## rubidium strontium antimonide RbSrSb (P4/nmm, #129)
TASK results
direction-averaged hole mass m<sub>h</sub> (harmonic mean): 1.323 m_e

## W<sub>4</sub>MoS<sub>6</sub>Te<sub>4</sub> (Cm, #8), isolated sheet, 2 layers thick
r²SCAN+D3(BJ)-ATM results
remark: doubtful
ionization potential (IP): 4.4 eV

## Zr<sub>2</sub>MnIr<sub>2</sub>NiAl<sub>2</sub> (P-4m2, #115), neutral point defect V<sub>Ir</sub> (site 1 of 2), 32-atom simulation cell, with respect to the elemental phases
r2SCAN meta-GGA results
remark: doubtful: the cells may be in different spin or electronic states, so their differences needn't come from the stated change
defect formation enthalpy ΔH<sub>f</sub>: 1.9 eV

## KGaPo<sub>2</sub> (1 0 1) (I4/mcm, #140), slab thickness = 11.0 Å
WC results
ionization potential (IP): 4.3 eV

## ScSbO<sub>4</sub> (P2<sub>1</sub>/c, #14)
HSE06 hybrid DFT results
atomic volume: 12 Å^3/atom

## cesium potassium iridium hydride Cs<sub>2</sub>KIrH<sub>6</sub> (Fm-3m, #225), (1 1 0) facet, slab thickness = 6.2 Å
r2SCAN meta-GGA results
E<sub>vac</sub> − E<sub>CBM</sub>: 1.0 eV

## Sn<sub>6</sub>Ge<sub>5</sub>Si (P3m1, #156), point defect Sb<sub>Sn</sub> (site 4 of 6), 1 out of 24
PET-MAD-S 1.6 (machine-learned potential) results
substitutional energy: 0.0 eV

## lanthanum chromium fluoride LaCrF<sub>6</sub> (Fm-3m, #225), point defect S<sub>F</sub>, 1 out of 24
DFT (PBEsol) results
total magnetic moment per cell: 11 Bohr magnetons
highest spin magnetic moment among all atomic sites: 2.481 Bohr magnetons